Calculated properties

formula, symmetry, functional, result
HfSiTe, P4/nmm, r2SCAN+rVV10, energy of formation -0.8 eV/atom
Ba5Sn2Te2, Cmce, r2SCAN+rVV10, mean Bader charge (Ba) 1.25 e; mean Bader charge (Sn) -1.68 e; mean Bader charge (Te) -1.45 e
Ho2Mo2C3, C2/m, DFT (r2SCAN), elastic constant (C46) -16.1 GPa
GaSb3(PO4)6, R3, DFT (r2SCAN), energy of formation -2.1 eV/atom
SrNi5P2, Immm, DFT (r2SCAN), nearest neighbours (Ni–P) 2.17 Å; nearest neighbours (Sr–P) 3.03 Å
Ca3Cu2, Cmc2_1, r2SCAN+rVV10, shear modulus 14.4 GPa; Young's modulus 37.3 GPa; Poisson ratio 0.29; density 3.01 g/cm³; hydrostatic bulk modulus 29.6 GPa; universal anisotropy index 0.35
CoV4S8, P6_3/mmc, DFT (r2SCAN), largest spin moment within a sphere 2.13 μB; best other order less best altermagnet -1.0 meV per magnetic atom
YCo4Al8, I4/mmm, DFT (r2SCAN), reflectance (450 nm) 49 %; reflectance (550 nm) 45 %; reflectance (633 nm) 48 %; reflectance (650 nm) 49 %
A15 V3Au, -, DFT (r2SCAN), plasma frequency 2.34 eV; rms Fermi velocity 1.55 ×10⁵ m/s; resistivity times mean free path 15.7 ×10⁻¹⁶ Ω m²
CaLaAg4, Imm2, DFT (r2SCAN), permittivity at 633 nm (ε1) -8.8; permittivity at 633 nm (ε2) 11
Mg5Rh4Pd, P4/mmm, DFT (r2SCAN), resistivity times mean free path along worst axis 16.8 ×10⁻¹⁶ Ω m²
Y3Sc4Ir4, Immm, DFT (r2SCAN), absorption of a small sphere in water (400 to 700 nm) 14 μm²/μm³; absorption of a small sphere in water (700 to 1350 nm) 5.3 μm²/μm³